rev-vdW-DF2 on r²SCAN+rVV10 geometries gives the reaction Si-O + H2S → Si-SH + H-O of one molecule with one Si-O bond in amorphous SiO2 (mean over 3 typical bonds) (remark: barely checked against measurements; a learned potential made the glass; probably about 0.2 eV too low, to judge by coupled cluster on molecules) a barrier height ΔE‡ relative to the infinitely separated molecule and glass of 1.87 eV and a reaction barrier measured from the molecule's most stable state beside the bond of 1.87 eV.
optB88-vdW//r²SCAN+rVV10 gives the reaction N-H* + Ru(EtCp)2 → N-Ru(EtCp)* + EtCpH (Ru(EtCp)2 = bis(ethylcyclopentadienyl)ruthenium) at a full inhibitor layer of benzoic acid (bound by PhCOOH + NH2* → C7H5O2* + NH3; 4.3 per nm²) on amorphous Si3N4 with 4.3 NH2 and 4.3 NH per nm² (1.16 nm² cell) (remark: not checked against measurements; from a constrained structure, not a true saddle; its edge-sharing tetrahedra may be unusually reactive; one patch of a glass that a learned potential made; the slab has a lower form) an E_TS − E(separated reactants) of 9.11 eV, an activation energy E_a referenced to the adsorbed state of 10.03 eV and a ΔE_TS, inhibited minus uninhibited surface, each at its best site of 7.81 eV.
rev-vdW-DF2//r²SCAN+rVV10 predicts that the reaction Ru(dmpd)2 → C14H21Ru* + H* (by C-H scission; Ru(dmpd)2 = bis(2,4-dimethylpentadienyl)ruthenium) at a full inhibitor layer of acetylacetone (enol) (bound by Hacac → C5H7O2* + ½ H2; 2.5 per nm²) on bare Ru(0001) (1.57 nm² cell) (remark: not checked against measurements; an unconfirmed saddle; the inhibitors move aside, over an unknown barrier) has an E_TS − E(separated reactants) of 0.64 eV, an activation energy E_a referenced to the adsorbed state of 1.37 eV and a ΔE_TS, inhibited minus uninhibited surface, each at its best site of 3.60 eV.
rev-vdW-DF2//r²SCAN+rVV10 predicts that the reaction MoOCl4 → MoOCl3* + Cl* at a full inhibitor layer of (dimethylamino)trimethylsilane (bound by SiMe3(NMe2) → SiC5H14N* + ½ H2; 2.0 per nm²) on pristine W(110) (1.48 nm² cell) (remark: not checked against measurements; the inhibitors move aside, over an unknown barrier) has an E_TS − E(separated reactants) of -3.56 eV and an activation energy E_a referenced to the adsorbed state of 0.48 eV.
optB88-vdW//r²SCAN+rVV10 gives the reaction O-H* + MoOF4 → O-MoOF3* + HF at a full inhibitor layer of aniline (bound by aniline + OH* → C6H6N* + H2O; 4.5 per nm²), less one molecule per cell, on amorphous Al2O3 surface with an OH density of 7.2 nm⁻² (1.11 nm² cell) (remark: not checked against measurements; a higher saddle may lie on the way; one patch of a glass that a learned potential made; the slab has a lower form) an E_TS − E(separated reactants) of 0.32 eV, an activation energy E_a referenced to the adsorbed state of 1.53 eV and a ΔE_TS, inhibited minus uninhibited surface, each at its best site of 1.53 eV.
optB88-vdW//r²SCAN+rVV10 predicts that the reaction [C2F3O2]* + Ru(tmm)(CO)3 → [C2F3O2]Ru(tmm)(CO)2* + CO (Ru(tmm)(CO)3 = tricarbonyl(trimethylenemethane)ruthenium) at a full inhibitor layer of CF3COOH (bound by CF3COOH → C2O2F3* + ½ H2; 5.6 per nm²) on bare TiN(100) (1.78 nm² cell) (remark: not checked against measurements; from a constrained structure, not a true saddle) has an E_TS − E(separated reactants) of 7.43 eV.
r²SCAN+rVV10 gives the reaction Hf(NMe2)4 → C8H23HfN4* + H* (by C-H scission; Hf(NMe2)4 = tetrakis(dimethylamido)hafnium) at a full inhibitor layer of 1,2,4-triazole (bound by triazole → C2H2N3* + ½ H2; 5.4 per nm²), less one molecule per cell, on bare Cu(111) (1.48 nm² cell) (remark: not checked against measurements; the inhibitors move aside, over an unknown barrier) an E_TS − E(separated reactants) of -1.05 eV, an activation energy E_a referenced to the adsorbed state of 0.53 eV and an energy change of reaction from isolated reactants to adsorbed products of -2.04 eV.